{"compound": "hexagonal palladium tin telluride Pd₆Sn₂Te", "space_group": "P6̄2m, hexagonal", "system": "neutral Pd_Sn defect, 27-atom cell", "method": "HISS", "density of states within about 0.4 eV of the Fermi level [states/eV per atom]": 0.228}
{"compound": "tetragonal Nb₂Fe intermetallic", "space_group": "I4/mmm, tetragonal", "system": "neutral V_Fe defect, 27-atom cell", "method": "HISS", "density of states within about 0.4 eV of the Fermi level [states/eV per atom]": 0.453, "spin polarisation near the Fermi level [%]": 8.77, "net spin moment of the cell [μB]": 5.475, "largest spin moment on one atom [μB]": 2.633}
{"compound": "cubic DyAgCu₄ intermetallic", "space_group": "F4̄3m, cubic", "method": "SCAN+rVV10", "remark": "doubtful", "density of states within about 0.4 eV of the Fermi level [states/eV per atom]": 1.017, "spin polarisation near the Fermi level [%]": -54.56}
{"compound": "rhombohedral platinum gallium germanide Pt₆Ga₈Ge", "space_group": "R3̄, rhombohedral", "method": "GGA-PBEsol", "density of states within about 0.4 eV of the Fermi level [states/eV per atom]": 0.200, "shear modulus (Hill average) [GPa]": 43.72, "Young's modulus (Hill average) [GPa]": 119.7, "elastic constant C11 [GPa]": 194.5, "elastic constant C12 [GPa]": 120.8, "elastic constant C13 [GPa]": 127.7}
{"compound": "trigonal europium magnesium antimonide EuMg₂Sb₂", "space_group": "P3̄m1, trigonal", "method": "SCAN+rVV10", "density of states within about 0.4 eV of the Fermi level [states/eV per atom]": 1.248, "spin polarisation near the Fermi level [%]": 99.29, "largest spin moment on one atom [μB]": 6.654}
{"compound": "tetragonal strontium iridium gallium silicide Sr₂Ir₂GaSi", "space_group": "P4mm, tetragonal", "system": "neutral Ir_Ga defect, 24-atom cell", "method": "v2-sregTM", "density of states within about 0.4 eV of the Fermi level [states/eV per atom]": 0.441}
{"compound": "Sr2PtPd3", "space_group": "R-3m", "method": "r2SCAN+D3(BJ)-ATM", "density of states within about 0.4 eV of the Fermi level [states/eV per atom]": 0.419}
{"compound": "monoclinic NbW₃Se₆Te₂", "space_group": "Pm, monoclinic", "system": "neutral Liᵢ defect, 24-atom cell", "method": "r²SCAN", "remark": "doubtful: the cells may differ in a second way, such as a distortion that only some of them made, so their differences needn't come from the stated change", "density of states within about 0.4 eV of the Fermi level [states/eV per atom]": 0.199}
{"compound": "A15 V₃Au", "method": "r2SCAN+SOC", "density of states within about 0.4 eV of the Fermi level [states/eV per atom]": 1.329}
{"compound": "Zr8N3O2", "space_group": "C2/m", "method": "r2SCAN+SOC", "density of states within about 0.4 eV of the Fermi level [states/eV per atom]": 0.478}
{"compound": "monoclinic strontium palladium arsenide Sr₃Pd₂As₃", "space_group": "P2₁/m, monoclinic", "system": "neutral V_Sr defect (9-fold site), 32-atom cell", "method": "optB88-vdW", "density of states within about 0.4 eV of the Fermi level [states/eV per atom]": 0.456}
{"compound": "tetragonal copper titanium telluride CuTi₂Te₄", "space_group": "I4₁/amd, tetragonal", "system": "Sn_Ti defect, 1 in 8", "method": "GGA-PBEsol", "density of states within about 0.4 eV of the Fermi level [states/eV per atom]": 0.577, "net spin moment of the cell [μB]": 0.000, "largest spin moment on one atom [μB]": 0.000}
{"compound": "tetragonal scandium titanium silicide ScTiSi", "space_group": "P4/nmm, tetragonal", "system": "titanium-site vanadium, 1 in 8", "method": "OFR2", "density of states within about 0.4 eV of the Fermi level [states/eV per atom]": 0.844}
{"compound": "trigonal Hf₃Zr₃VBi₂ intermetallic", "space_group": "P31m, trigonal", "method": "GGA-PBEsol", "remark": "doubtful: the average over energy may be far from the value at the Fermi level itself, and can even change the other way", "density of states within about 0.4 eV of the Fermi level [states/eV per atom]": 0.799}
{"compound": "tetragonal W₂Rh₃Zn intermetallic", "space_group": "P4/mmm, tetragonal", "method": "GGA-PBEsol", "density of states within about 0.4 eV of the Fermi level [states/eV per atom]": 0.569}
{"compound": "tetragonal TiTa₂Fe₃ intermetallic", "space_group": "P4/mmm, tetragonal", "system": "neutral V_Ti defect, 24-atom cell", "method": "r²SCAN", "remark": "doubtful", "density of states within about 0.4 eV of the Fermi level [states/eV per atom]": 0.813, "spin polarisation near the Fermi level [%]": 15.61, "net spin moment of the cell [μB]": 13.56, "largest spin moment on one atom [μB]": 2.095}
{"compound": "monoclinic Sr₄Ir₂CoPt intermetallic", "space_group": "Pm, monoclinic", "method": "GGA-PBEsol", "density of states within about 0.4 eV of the Fermi level [states/eV per atom]": 0.872, "spin polarisation near the Fermi level [%]": -23.79, "largest spin moment on one atom [μB]": 1.195, "energy of mixing from Sr2IrPt and Sr2IrCo in the R3m structure [meV/atom]": 1.567}
{"compound": "Zr2MnIr2CuAl2", "space_group": "P-4m2", "system": "Pt substituting for Ir (site 1 of 2), 1 in 8", "method": "SG4", "density of states within about 0.4 eV of the Fermi level [states/eV per atom]": 0.496}
{"compound": "trigonal SrMgAu₂Ga₂ intermetallic", "space_group": "P3̄m1, trigonal", "method": "r2SCAN+SOC", "remark": "doubtful", "density of states within about 0.4 eV of the Fermi level [states/eV per atom]": 0.361}
{"compound": "cubic HfFe₄Pt intermetallic", "space_group": "F4̄3m, cubic", "system": "hafnium-site vanadium, 1 in 4", "method": "GGA-PBEsol", "remark": "doubtful", "density of states within about 0.4 eV of the Fermi level [states/eV per atom]": 0.992, "spin polarisation near the Fermi level [%]": -16.40, "net spin moment of the cell [μB]": 28.91, "largest spin moment on one atom [μB]": 1.988}
{"compound": "tetragonal Pt₂NiGa intermetallic", "space_group": "P4/mmm, tetragonal", "system": "Sn_Ga defect, 1 in 8", "method": "optB86b-vdW", "density of states within about 0.4 eV of the Fermi level [states/eV per atom]": 0.765, "spin polarisation near the Fermi level [%]": -16.25, "largest spin moment on one atom [μB]": 0.410}
{"compound": "NiAs-type PtSn", "system": "In_Sn defect, 1 in 16", "method": "r²SCAN", "density of states within about 0.4 eV of the Fermi level [states/eV per atom]": 0.358}
{"compound": "monoclinic Nb6C5", "space_group": "C2/m", "system": "Ta substituting for Nb (site 1 of 2), 1 in 18", "method": "r2SCAN+SOC", "density of states within about 0.4 eV of the Fermi level [states/eV per atom]": 0.336}
{"compound": "cubic ScZrIrAg intermetallic", "space_group": "F4̄3m, cubic", "system": "neutral Zr_Ag defect, 32-atom cell", "method": "MS-PBEl", "density of states within about 0.4 eV of the Fermi level [states/eV per atom]": 0.758}
{"compound": "monoclinic PtAg₂Cu₅ intermetallic", "space_group": "Cm, monoclinic", "method": "BLYP", "density of states within about 0.4 eV of the Fermi level [states/eV per atom]": 0.316}
{"compound": "ScRhIn5", "space_group": "P4/mmm", "system": "Y substituting for Sc, 1 in 4", "method": "GAM", "density of states within about 0.4 eV of the Fermi level [states/eV per atom]": 0.354}
{"compound": "6R-CaSi2", "space_group": "R-3m", "method": "r²SCAN", "density of states within about 0.4 eV of the Fermi level [states/eV per atom]": 0.147}
{"compound": "AgGa2Al5", "space_group": "C2/m", "system": "neutral Ag-on-Al antisite (site 4 of 4), 32-atom cell", "method": "r²SCAN", "density of states within about 0.4 eV of the Fermi level [states/eV per atom]": 0.329}
{"compound": "trigonal diiron silicide (Fe₂Si)", "space_group": "P3̄m1, trigonal", "system": "Ge_Si defect, 1 in 12", "method": "GGA-PBEsol", "density of states within about 0.4 eV of the Fermi level [states/eV per atom]": 0.685, "spin polarisation near the Fermi level [%]": 21.67, "net spin moment of the cell [μB]": 24.08, "largest spin moment on one atom [μB]": 2.559}
{"compound": "Hf2WIrO8", "space_group": "Cmm2", "system": "neutral Hf vacancy (site 1 of 2), 24-atom cell", "method": "optPBE-vdW", "density of states within about 0.4 eV of the Fermi level [states/eV per atom]": 0.395}
{"compound": "BaLaTe2", "space_group": "R3m", "system": "Sr substituting for Ba, 1 in 7", "method": "r²SCAN", "density of states within about 0.4 eV of the Fermi level [states/eV per atom]": 0.522}
{"compound": "tetragonal RuRhCo intermetallic", "space_group": "I4mm, tetragonal", "method": "r²SCAN", "density of states within about 0.4 eV of the Fermi level [states/eV per atom]": 1.145, "spin polarisation near the Fermi level [%]": -8.44, "largest spin moment on one atom [μB]": 1.947}